First-principles data

Compound & Symmetry & Case & Theory & Mean LTC in 20 nm grains at 300 K from Boltzmann transport calculations using a machine-learned force field [W m⁻¹ K⁻¹] \\
\hline
Ge3SiO8 & Pmmm & temperature: 300, grain: 20 & Boltzmann equation in PET-MAD, on a structure that the potential relaxed and DFT didn't & 12.17 \\
GeIrS & P21/c & temperature: 300, grain: 20 & Boltzmann equation in PET-MAD, on a structure that the potential relaxed and DFT didn't & 4.25 \\
calcite-type AlBO3 & - & temperature: 300, grain: 20 & Boltzmann equation in PET-MAD, on a structure that the potential relaxed and DFT didn't & 15.16 \\
MgZnO2 & Pna21 & temperature: 300, grain: 20 & Boltzmann equation in PET-MAD, on a structure that the potential relaxed and DFT didn't & 6.07 \\